{"formula": "CaRh₄Ge₆", "sg": "I4̄2m", "xc": "r²SCAN", "calculated band gap [eV]": 0.00}
{"formula": "HoAsSe", "sg": "Pnma", "xc": "HSE06", "remark": "4f levels left out", "calculated band gap [eV]": 0.00}
{"formula": "ordered Rb₀.₅Na₀.₅YF₄", "sg": "Pmmm", "xc": "r²SCAN", "calculated band gap [eV]": 7.19}
{"formula": "NiGeTe", "sg": "Pmn21", "xc": "HSE06", "calculated band gap [eV]": 0.00}
{"formula": "RbCdP", "sg": "P6̄m2", "xc": "HSE06", "calculated band gap [eV]": 0.89}
{"formula": "CrO₃", "sg": "Pnma", "experimental value": "CrO3 (Ama2): optical gap = 2.0 eV", "xc": "HSE06", "calculated band gap [eV]": 2.67}
{"formula": "Ca3TeSe2", "sg": "Immm", "xc": "r2SCAN+rVV10", "calculated band gap [eV]": 2.04}
{"formula": "ErFe₂Si₂", "sg": "I4/mmm", "xc": "r²SCAN", "remark": "4f levels left out", "calculated band gap [eV]": 0.00}
{"formula": "MgRhPtGa", "sg": "F-43m", "xc": "r²SCAN", "calculated band gap [eV]": 0.00}
{"formula": "C₂H₈B₂F₆LiNO", "sg": "Cmcm", "xc": "HSE06", "calculated band gap [eV]": 9.01}
{"formula": "Ca₂MnPd₃As₄", "sg": "P4̄m2", "xc": "HSE06", "calculated band gap [eV]": 0.00}
{"formula": "RbAu", "sg": "Pm3̄m", "xc": "HSE06", "calculated band gap [eV]": 0.31}
{"formula": "Sc2Zr4N3S3", "sg": "C2/c", "xc": "HSE06", "calculated band gap [eV]": 0.00}
{"formula": "Mg2TiO4", "sg": "P4122", "xc": "HSE06", "calculated band gap [eV]": 5.23}
{"formula": "Ba₃Ge₂As₄", "sg": "C2/c", "xc": "HSE06", "calculated band gap [eV]": 1.18}
{"formula": "CdPuF₆", "sg": "Fm3̄m", "xc": "HSE06", "calculated band gap [eV]": 3.96}